Calculated properties

| crystal | space group | experiment | functional | result |
|---|---|---|---|---|
| trirutile Al2TeO6 | - | - | PBE | density 5.13 g/cm³; energy above competing phases -102 meV/atom; cohesive energy 5.21 eV/atom |
| half-Heusler ZrNiSn | F-43m | density 7.81 g/cm³ (MgAgAs type, X-ray density, X-ray powder diffraction) | r2SCAN | density 7.81 g/cm³; cohesive energy 5.29 eV/atom |
| TlBiF6 | Pmn21 | - | r2SCAN | density 8.31 g/cm³; energy above competing phases -9 meV/atom; cohesive energy 3.52 eV/atom |
| hexagonal Ba3IrSi3N3 | P63/m | - | r2SCAN | density 4.33 g/cm³; energy above competing phases 510 meV/atom; cohesive energy 4.78 eV/atom |
| rhombohedral Cd-Bi compound CdBi | R-3m | - | r2SCAN | density 7.33 g/cm³; cohesive energy 1.59 eV/atom; states at Fermi level 0.21 per eV per atom |
| triclinic lutetium scandium zirconium oxide (Lu2Sc2Zr3O12) | P1 | - | r2SCAN | density 6.50 g/cm³; energy above competing phases 27 meV/atom; cohesive energy 7.36 eV/atom |
| hexagonal bismuth palladium telluride (BiPd4Te3) | P-6m2 | - | r2SCAN | density 9.62 g/cm³; energy above competing phases 26 meV/atom; cohesive energy 3.54 eV/atom; states at Fermi level 0.38 per eV per atom |
| colquiriite-type LiSrAlF6 | - | density 3.45 g/cm³ (trigonal, 300 K) | r2SCAN | density 3.43 g/cm³; energy above competing phases -2 meV/atom; cohesive energy 5.23 eV/atom |
| trigonal MgBeSiC2 | P3m1 | - | r2SCAN | density 2.99 g/cm³; energy above competing phases 59 meV/atom; cohesive energy 5.23 eV/atom |
| rhombohedral lanthanum indium sulfide (LaInS2) | R-3m | - | r2SCAN+rVV10 | density 4.63 g/cm³; energy above competing phases 145 meV/atom; cohesive energy 4.88 eV/atom |
| (N4H4)(Cl2)2 | P-1 | - | r2SCAN+rVV10 | density 1.78 g/cm³; energy above competing phases 389 meV/atom; cohesive energy 2.86 eV/atom |
| monoclinic sodium chromium molybdenum sulfide (Na2CrMoS4) | P2/m | - | r2SCAN | density 3.65 g/cm³; energy above competing phases 36 meV/atom; cohesive energy 4.02 eV/atom |
| hexagonal titanium nitride (TiN) | P63/mmc | TiN (NaCl type, Fm-3m): cohesive energy 6.6 eV per atom; TiN (cubic, Fm-3m): density 5.44 g/cm³ (theoretical density) | PBE | density 5.18 g/cm³; energy above competing phases 232 meV/atom; cohesive energy 6.76 eV/atom; states at Fermi level 0.44 per eV per atom |
| orthorhombic Mn-Pt-Ga compound Mn4Pt5Ga | Amm2 | - | PBE | density 14.25 g/cm³; energy above competing phases 128 meV/atom; cohesive energy 4.97 eV/atom; states at Fermi level 0.47 per eV per atom |
| monoclinic rubidium osmium oxide (Rb2Os3O13) | C2 | - | r2SCAN | density 4.39 g/cm³; energy above competing phases 16 meV/atom; cohesive energy 4.71 eV/atom |
| orthorhombic strontium cobalt oxide (Sr2Co2O5) | Pmc21 | - | r2SCAN+U | density 5.17 g/cm³ |
| monoclinic Cs-Au-In-Sn compound Cs4AuInSn3 | Cc | - | PBE | density 4.90 g/cm³; energy above competing phases -16 meV/atom; cohesive energy 2.30 eV/atom |
| Li6Ni5O5F6 | I4/mmm | - | r2SCAN+U | density 4.58 g/cm³; energy above competing phases 23 meV/atom |
| orthorhombic Y-Ni-Ga compound Y6NiGa2 | Immm | - | r2SCAN | density 5.19 g/cm³; cohesive energy 4.32 eV/atom; states at Fermi level 0.567 per eV per atom |
| triclinic tungsten chloride (WCl4) | P-1 | WCl4 (C2/m): density 4.62 g/cm³ (288 to 298 K) | r2SCAN+U+rVV10 | density 4.41 g/cm³; energy above competing phases 32 meV/atom |
| monoclinic Ni3SiSe | P21/m | - | r2SCAN+rVV10 | density 7.04 g/cm³; energy above competing phases 60 meV/atom; cohesive energy 4.86 eV/atom; states at Fermi level 0.63 per eV per atom |
| LiCuZr2S4 | C2/m | - | r2SCAN | density 4.61 g/cm³; energy above competing phases 107 meV/atom; cohesive energy 5.05 eV/atom; states at Fermi level 0.34 per eV per atom |
| hexagonal Sc-Mg compound Sc3Mg | P63/mmc | - | PBE | density 2.73 g/cm³; energy above competing phases 39 meV/atom; cohesive energy 3.45 eV/atom; states at Fermi level 1.62 per eV per atom |
| tetragonal lead fluoride (PbF4) | I4122 | PbF4 (I4/mmm): density 6.7 g/cm³ (293 K), cohesive energy 3.02 eV per atom (heats of formation) | PBE | density 2.95 g/cm³; energy above competing phases 26 meV/atom; cohesive energy 3.32 eV/atom |
| orthorhombic Ce-Rh-Al compound CeRh2Al5 | Immm | - | PBE | density 5.54 g/cm³; energy above competing phases 87 meV/atom; cohesive energy 4.86 eV/atom; states at Fermi level 0.87 per eV per atom |
| monoclinic Cs2RbAu(N3)2 | C2/m | - | r2SCAN+rVV10 | density 4.69 g/cm³; cohesive energy 3.74 eV/atom |
| orthorhombic magnesium aluminum oxide (MgAl2O4) | Imma | MgAl2O4 (Fd-3m): cohesive energy 6.101 eV per atom; MgAl2O4 (spinel, Fd-3m): density 3.55 g/cm³ | r2SCAN | density 3.64 g/cm³; cohesive energy 6.11 eV/atom |
| Tl2YCuTe3 | P63/mmc | - | r2SCAN+rVV10 | density 7.18 g/cm³; cohesive energy 3.73 eV/atom |
| KMgAlF6 | P4/nmm | - | r2SCAN | density 3.01 g/cm³; energy above competing phases 70 meV/atom; cohesive energy 4.91 eV/atom |
| tetragonal sodium lithium chromium arsenide (NaLiCrAs) | P4/nmm | - | r2SCAN | density 3.91 g/cm³; energy above competing phases 235 meV/atom; cohesive energy 2.56 eV/atom |
| orthorhombic Li-Nd-Pt-In compound Li2NdPt3In3 | Amm2 | - | r2SCAN | density 9.65 g/cm³; states at Fermi level 0.361 per eV per atom |
| monoclinic AuTeI | P21/c | - | r2SCAN+rVV10 | density 7.38 g/cm³; energy above competing phases 47 meV/atom; cohesive energy 2.67 eV/atom |